DFT results

* gaseous PF2, name: phosphorus difluoride: binary-encounter-Bethe (BEB) theory on Hartree-Fock orbitals with an ωB97M-V threshold (remark: not checked against measurements) total electron-impact ionization cross section at 70 eV 4.54 Å², total electron-impact ionization cross section at 100 eV 4.70 Å², total electron-impact ionization cross section at 200 eV 4.10 Å², total electron-impact ionization cross section at 500 eV 2.62 Å², total electron-impact ionization cross section at 1000 eV 1.64 Å²
* gaseous SnH(NMe2), name: (dimethylamido)hydridotin: binary-encounter-Bethe (BEB) theory on Hartree-Fock orbitals with an ωB97M-V threshold (remark: not checked against measurements) total electron-impact ionization cross section at 70 eV 12.5 Å², total electron-impact ionization cross section at 100 eV 11.9 Å², total electron-impact ionization cross section at 200 eV 9.08 Å², total electron-impact ionization cross section at 500 eV 5.18 Å², total electron-impact ionization cross section at 1000 eV 3.11 Å²
* gaseous TiHF2, name: difluorohydridotitanium: binary-encounter-Bethe (BEB) theory on Hartree-Fock orbitals with an ωB97M-V threshold (remark: not checked against measurements; Hartree-Fock's electronic state may differ from DFT's) total electron-impact ionization cross section at 70 eV 5.24 Å², total electron-impact ionization cross section at 100 eV 5.47 Å², total electron-impact ionization cross section at 200 eV 4.88 Å², total electron-impact ionization cross section at 500 eV 3.18 Å², total electron-impact ionization cross section at 1000 eV 2.01 Å²
* gaseous As(SiH3)2, name: bis(silyl)arsenic: binary-encounter-Bethe (BEB) theory on Hartree-Fock orbitals with an ωB97M-V threshold (remark: not checked against measurements) total electron-impact ionization cross section at 70 eV 12.8 Å², total electron-impact ionization cross section at 100 eV 11.7 Å², total electron-impact ionization cross section at 200 eV 8.51 Å², total electron-impact ionization cross section at 500 eV 4.66 Å², total electron-impact ionization cross section at 1000 eV 2.74 Å²
* gaseous TeH(SMe), name: hydrido(methanethiolato)tellurium: binary-encounter-Bethe (BEB) theory on Hartree-Fock orbitals with an ωB97M-V threshold (remark: not checked against measurements) total electron-impact ionization cross section at 70 eV 12.1 Å², total electron-impact ionization cross section at 100 eV 11.2 Å², total electron-impact ionization cross section at 200 eV 8.33 Å², total electron-impact ionization cross section at 500 eV 4.63 Å², total electron-impact ionization cross section at 1000 eV 2.74 Å²
* gaseous Se(OMe), name: methoxoselenium: binary-encounter-Bethe (BEB) theory on Hartree-Fock orbitals with an ωB97M-V threshold (remark: not checked against measurements) total electron-impact ionization cross section at 70 eV 8.08 Å², total electron-impact ionization cross section at 100 eV 7.84 Å², total electron-impact ionization cross section at 200 eV 6.21 Å², total electron-impact ionization cross section at 500 eV 3.64 Å², total electron-impact ionization cross section at 1000 eV 2.20 Å²
* gaseous cyclohexanone: binary-encounter-Bethe (BEB) theory on Hartree-Fock orbitals with an ωB97M-V threshold (remark: not checked against measurements) total electron-impact ionization cross section at 70 eV 14.9 Å², total electron-impact ionization cross section at 100 eV 14.8 Å², total electron-impact ionization cross section at 200 eV 12.1 Å², total electron-impact ionization cross section at 500 eV 7.20 Å², total electron-impact ionization cross section at 1000 eV 4.39 Å²
* gaseous Ti(MeCp)Cl3, name: trichloro(methylcyclopentadienyl)titanium: binary-encounter-Bethe (BEB) theory on Hartree-Fock orbitals with an ωB97M-V threshold (remark: not checked against measurements; Hartree-Fock's electronic state may differ from DFT's) total electron-impact ionization cross section at 70 eV 24.3 Å², total electron-impact ionization cross section at 100 eV 23.7 Å², total electron-impact ionization cross section at 200 eV 18.8 Å², total electron-impact ionization cross section at 500 eV 11.0 Å², total electron-impact ionization cross section at 1000 eV 6.67 Å²
* gaseous NiCp(OH), name: (cyclopentadienyl)(hydroxo)nickel: binary-encounter-Bethe (BEB) theory on Hartree-Fock orbitals with an ωB97M-V threshold (remark: not checked against measurements; its ionization threshold is unsure; Hartree-Fock's electronic state may differ from DFT's) total electron-impact ionization cross section at 70 eV 14.2 Å², total electron-impact ionization cross section at 100 eV 14.3 Å², total electron-impact ionization cross section at 200 eV 12.1 Å², total electron-impact ionization cross section at 500 eV 7.54 Å², total electron-impact ionization cross section at 1000 eV 4.72 Å²
* gaseous MoOI2, name: diiodooxomolybdenum: binary-encounter-Bethe (BEB) theory on Hartree-Fock orbitals with an ωB97M-V threshold (remark: not checked against measurements; its ionization threshold is unsure; Hartree-Fock's electronic state may differ from DFT's) total electron-impact ionization cross section at 70 eV 14.9 Å², total electron-impact ionization cross section at 100 eV 14.0 Å², total electron-impact ionization cross section at 200 eV 10.7 Å², total electron-impact ionization cross section at 500 eV 6.14 Å², total electron-impact ionization cross section at 1000 eV 3.69 Å²
* gaseous GeCl2(py), name: dichloro(pyridine)germanium: binary-encounter-Bethe (BEB) theory on Hartree-Fock orbitals with an ωB97M-V threshold (remark: not checked against measurements) total electron-impact ionization cross section at 70 eV 21.3 Å², total electron-impact ionization cross section at 100 eV 20.5 Å², total electron-impact ionization cross section at 200 eV 16.0 Å², total electron-impact ionization cross section at 500 eV 9.27 Å², total electron-impact ionization cross section at 1000 eV 5.59 Å²
* gaseous AuCl(PH3), name: chloro(phosphine)gold: binary-encounter-Bethe (BEB) theory on Hartree-Fock orbitals with an ωB97M-V threshold (remark: not checked against measurements; Hartree-Fock's electronic state may differ from DFT's) total electron-impact ionization cross section at 70 eV 13.6 Å², total electron-impact ionization cross section at 100 eV 13.1 Å², total electron-impact ionization cross section at 200 eV 10.4 Å², total electron-impact ionization cross section at 500 eV 6.08 Å², total electron-impact ionization cross section at 1000 eV 3.68 Å²
* gaseous MoBr(CO)3, name: bromotricarbonylmolybdenum: binary-encounter-Bethe (BEB) theory on Hartree-Fock orbitals with an ωB97M-V threshold (remark: not checked against measurements; Hartree-Fock's electronic state may differ from DFT's) total electron-impact ionization cross section at 70 eV 15.6 Å², total electron-impact ionization cross section at 100 eV 15.6 Å², total electron-impact ionization cross section at 200 eV 12.8 Å², total electron-impact ionization cross section at 500 eV 7.78 Å², total electron-impact ionization cross section at 1000 eV 4.78 Å²
* gaseous Rh(CO)(PF3), name: carbonyl(trifluorophosphine)rhodium: binary-encounter-Bethe (BEB) theory on Hartree-Fock orbitals with an ωB97M-V threshold (remark: not checked against measurements; its ionization threshold is unsure; Hartree-Fock's electronic state may differ from DFT's) total electron-impact ionization cross section at 70 eV 12.7 Å², total electron-impact ionization cross section at 100 eV 13.1 Å², total electron-impact ionization cross section at 200 eV 11.5 Å², total electron-impact ionization cross section at 500 eV 7.37 Å², total electron-impact ionization cross section at 1000 eV 4.63 Å²
* gaseous MoO2(OMe), name: methoxodioxomolybdenum: binary-encounter-Bethe (BEB) theory on Hartree-Fock orbitals with an ωB97M-V threshold (remark: not checked against measurements; Hartree-Fock's electronic state may differ from DFT's) total electron-impact ionization cross section at 70 eV 10.2 Å², total electron-impact ionization cross section at 100 eV 10.4 Å², total electron-impact ionization cross section at 200 eV 8.92 Å², total electron-impact ionization cross section at 500 eV 5.57 Å², total electron-impact ionization cross section at 1000 eV 3.46 Å²
* gaseous RuCl(CO), name: carbonylchlororuthenium: binary-encounter-Bethe (BEB) theory on Hartree-Fock orbitals with an ωB97M-V threshold (remark: not checked against measurements; Hartree-Fock's electronic state may differ from DFT's; a ground state's spin is unsure) total electron-impact ionization cross section at 70 eV 10.8 Å², total electron-impact ionization cross section at 100 eV 10.7 Å², total electron-impact ionization cross section at 200 eV 8.71 Å², total electron-impact ionization cross section at 500 eV 5.26 Å², total electron-impact ionization cross section at 1000 eV 3.22 Å²
* gaseous PH2(tBu), name: (tert-butyl)phosphine: binary-encounter-Bethe (BEB) theory on Hartree-Fock orbitals with an ωB97M-V threshold (remark: not checked against measurements) total electron-impact ionization cross section at 70 eV 14.8 Å², total electron-impact ionization cross section at 100 eV 14.3 Å², total electron-impact ionization cross section at 200 eV 11.1 Å², total electron-impact ionization cross section at 500 eV 6.38 Å², total electron-impact ionization cross section at 1000 eV 3.84 Å²
* gaseous Cd(OH), name: hydroxocadmium: binary-encounter-Bethe (BEB) theory on Hartree-Fock orbitals with an ωB97M-V threshold (remark: not checked against measurements) total electron-impact ionization cross section at 70 eV 6.16 Å², total electron-impact ionization cross section at 100 eV 6.20 Å², total electron-impact ionization cross section at 200 eV 5.31 Å², total electron-impact ionization cross section at 500 eV 3.38 Å², total electron-impact ionization cross section at 1000 eV 2.13 Å²
* gaseous PtBr3, name: platinum tribromide: binary-encounter-Bethe (BEB) theory on Hartree-Fock orbitals with an ωB97M-V threshold (remark: not checked against measurements; Hartree-Fock's electronic state may differ from DFT's) total electron-impact ionization cross section at 70 eV 16.1 Å², total electron-impact ionization cross section at 100 eV 15.4 Å², total electron-impact ionization cross section at 200 eV 11.9 Å², total electron-impact ionization cross section at 500 eV 6.89 Å², total electron-impact ionization cross section at 1000 eV 4.15 Å²
* gaseous TeCl(OMe), name: chloro(methoxo)tellurium: binary-encounter-Bethe (BEB) theory on Hartree-Fock orbitals with an ωB97M-V threshold (remark: not checked against measurements) total electron-impact ionization cross section at 70 eV 11.9 Å², total electron-impact ionization cross section at 100 eV 11.4 Å², total electron-impact ionization cross section at 200 eV 8.90 Å², total electron-impact ionization cross section at 500 eV 5.15 Å², total electron-impact ionization cross section at 1000 eV 3.10 Å²
* gaseous AsOI2, name: diiodooxoarsenic: binary-encounter-Bethe (BEB) theory on Hartree-Fock orbitals with an ωB97M-V threshold (remark: not checked against measurements) total electron-impact ionization cross section at 70 eV 14.0 Å², total electron-impact ionization cross section at 100 eV 13.1 Å², total electron-impact ionization cross section at 200 eV 9.80 Å², total electron-impact ionization cross section at 500 eV 5.51 Å², total electron-impact ionization cross section at 1000 eV 3.28 Å²
* gaseous NiMe, name: methylnickel: binary-encounter-Bethe (BEB) theory on Hartree-Fock orbitals with an ωB97M-V threshold (remark: not checked against measurements; Hartree-Fock's electronic state may differ from DFT's) total electron-impact ionization cross section at 70 eV 6.27 Å², total electron-impact ionization cross section at 100 eV 6.11 Å², total electron-impact ionization cross section at 200 eV 5.05 Å², total electron-impact ionization cross section at 500 eV 3.19 Å², total electron-impact ionization cross section at 1000 eV 2.03 Å²
* gaseous Pd(PF3)2, name: bis(trifluorophosphine)palladium: binary-encounter-Bethe (BEB) theory on Hartree-Fock orbitals with an ωB97M-V threshold (remark: not checked against measurements; Hartree-Fock's electronic state may differ from DFT's) total electron-impact ionization cross section at 70 eV 14.3 Å², total electron-impact ionization cross section at 100 eV 15.2 Å², total electron-impact ionization cross section at 200 eV 13.7 Å², total electron-impact ionization cross section at 500 eV 8.97 Å², total electron-impact ionization cross section at 1000 eV 5.69 Å²
* gaseous 1,3-C4F6, name: hexafluoro-1,3-butadiene: binary-encounter-Bethe (BEB) theory on Hartree-Fock orbitals with an ωB97M-V threshold (remark: not checked against measurements; its ionization threshold is unsure) total electron-impact ionization cross section at 70 eV 10.2 Å², total electron-impact ionization cross section at 100 eV 11.1 Å², total electron-impact ionization cross section at 200 eV 10.3 Å², total electron-impact ionization cross section at 500 eV 6.85 Å², total electron-impact ionization cross section at 1000 eV 4.38 Å²
* gaseous Al(OH), name: hydroxoaluminium: binary-encounter-Bethe (BEB) theory on Hartree-Fock orbitals with an ωB97M-V threshold (remark: not checked against measurements) total electron-impact ionization cross section at 70 eV 5.07 Å², total electron-impact ionization cross section at 100 eV 4.77 Å², total electron-impact ionization cross section at 200 eV 3.66 Å², total electron-impact ionization cross section at 500 eV 2.12 Å², total electron-impact ionization cross section at 1000 eV 1.28 Å²
* gaseous SiMe3(nPr), name: trimethyl(propyl)silane: binary-encounter-Bethe (BEB) theory on Hartree-Fock orbitals with an ωB97M-V threshold (remark: not checked against measurements) total electron-impact ionization cross section at 70 eV 20.1 Å², total electron-impact ionization cross section at 100 eV 19.4 Å², total electron-impact ionization cross section at 200 eV 15.2 Å², total electron-impact ionization cross section at 500 eV 8.78 Å², total electron-impact ionization cross section at 1000 eV 5.29 Å²
* gaseous Ta(NEt)H3, name: (ethylimido)trihydridotantalum: binary-encounter-Bethe (BEB) theory on Hartree-Fock orbitals with an ωB97M-V threshold (remark: not checked against measurements; Hartree-Fock's electronic state may differ from DFT's) total electron-impact ionization cross section at 70 eV 13.5 Å², total electron-impact ionization cross section at 100 eV 13.0 Å², total electron-impact ionization cross section at 200 eV 10.2 Å², total electron-impact ionization cross section at 500 eV 5.95 Å², total electron-impact ionization cross section at 1000 eV 3.60 Å²
* gaseous ZnMe(OMe), name: methoxo(methyl)zinc: binary-encounter-Bethe (BEB) theory on Hartree-Fock orbitals with an ωB97M-V threshold (remark: not checked against measurements) total electron-impact ionization cross section at 70 eV 10.1 Å², total electron-impact ionization cross section at 100 eV 10.1 Å², total electron-impact ionization cross section at 200 eV 8.55 Å², total electron-impact ionization cross section at 500 eV 5.40 Å², total electron-impact ionization cross section at 1000 eV 3.41 Å²
* gaseous TeMe(NCO), name: (isocyanato)(methyl)tellurium: binary-encounter-Bethe (BEB) theory on Hartree-Fock orbitals with an ωB97M-V threshold (remark: not checked against measurements) total electron-impact ionization cross section at 70 eV 11.6 Å², total electron-impact ionization cross section at 100 eV 11.2 Å², total electron-impact ionization cross section at 200 eV 8.90 Å², total electron-impact ionization cross section at 500 eV 5.23 Å², total electron-impact ionization cross section at 1000 eV 3.17 Å²
* gaseous WMe6, name: hexamethyltungsten: binary-encounter-Bethe (BEB) theory on Hartree-Fock orbitals with an ωB97M-V threshold (remark: not checked against measurements; Hartree-Fock's electronic state may differ from DFT's) total electron-impact ionization cross section at 70 eV 23.4 Å², total electron-impact ionization cross section at 100 eV 22.6 Å², total electron-impact ionization cross section at 200 eV 17.7 Å², total electron-impact ionization cross section at 500 eV 10.3 Å², total electron-impact ionization cross section at 1000 eV 6.23 Å²
* gaseous CH3, name: methyl radical: binary-encounter-Bethe (BEB) theory on Hartree-Fock orbitals with an ωB97M-V threshold (remark: not checked against measurements) total electron-impact ionization cross section at 70 eV 3.14 Å², total electron-impact ionization cross section at 100 eV 3.04 Å², total electron-impact ionization cross section at 200 eV 2.38 Å², total electron-impact ionization cross section at 500 eV 1.38 Å², total electron-impact ionization cross section at 1000 eV 0.832 Å²
* gaseous SeEtCl, name: chloro(ethyl)selenium: binary-encounter-Bethe (BEB) theory on Hartree-Fock orbitals with an ωB97M-V threshold (remark: not checked against measurements) total electron-impact ionization cross section at 70 eV 12.7 Å², total electron-impact ionization cross section at 100 eV 12.1 Å², total electron-impact ionization cross section at 200 eV 9.29 Å², total electron-impact ionization cross section at 500 eV 5.30 Å², total electron-impact ionization cross section at 1000 eV 3.18 Å²